First-principles data

When Ga₃FeSc₂ [P1̄, No. 2] is calculated with r2SCAN meta-GGA, the net magnetic moment μ is 0.00 Bohr magnetons per atom. We ran r2SCAN+U+rVV10 on Fe₂TlCl₈ [C2/m, No. 12] and found that its net magnetic moment μ is 0.00 Bohr magnetons per atom. We ran r2SCAN meta-GGA on Co₃Sc₂Ge₅ [C2/c, No. 15] and found that its net magnetic moment μ is 0.00 Bohr magnetons per atom. We ran r2SCAN+U on monoclinic MnLi₂O₃ and found that its net magnetic moment μ is 0.00 Bohr magnetons per atom. When MnCuAg₂F₈ [I4̄m2, No. 119] is calculated with r2SCAN+U, the net magnetic moment μ is 0.33 Bohr magnetons per atom. When Zn₅VHf₆ [Cmmm, No. 65] is calculated with r2SCAN meta-GGA, the net magnetic moment μ is 0.00 Bohr magnetons per atom. We ran r2SCAN meta-GGA on FeCo6Si3 [P21/m] and found that its net magnetic moment μ is 1.01 Bohr magnetons per atom. We ran r2SCAN meta-GGA on TiCu4ZnIn2 [P4/mmm] and found that its net magnetic moment μ is 0.00 Bohr magnetons per atom.